Calculated properties

interstitial H near the interface of SiO2 on the polar faces of Al0.25Ga0.75N, 4.8 Å into the Al0.25Ga0.75N from interface 2, the N face, (000-1), of Al0.25Ga0.75N against SiO2, bonded to 1 N at charge +1, bonded to 3 Al at charge -1 by HSE06 hybrid DFT (remark: one site in one model; a metastable level; this method missed its lab check; includes rebonding) -> ET,vert(0→-1) − EV(Al0.25Ga0.75N) 3.02 eV, lattice relaxation energy following the vertical 0 → -1 transition 1.32 eV, ET,vert(-1→0) − EV(Al0.25Ga0.75N) 0.64 eV, lattice relaxation energy following the vertical -1 → 0 transition 1.05 eV, offset ΔQ of the potential energy minima in the configuration coordinate diagram, 0/-1 2.7 amu^½ Å
Ga vacancy near the Si3N4/Al0.25Ga0.75N interface, polar faces, distance into Al0.25Ga0.75N from interface 1 of 5.8 Å, interface 1 being the metal-polar (0001) face of Al0.25Ga0.75N against Si3N4, neighbours 4 N by HSE06 hybrid DFT (remark: one site in one model; this method missed its lab check) -> ET,vert(-2→-3) − EV(Al0.25Ga0.75N) 3.19 eV, lattice relaxation energy following the vertical -2 → -3 transition 0.74 eV, offset ΔQ of the potential energy minima in the configuration coordinate diagram, -2/-3 1.9 amu^½ Å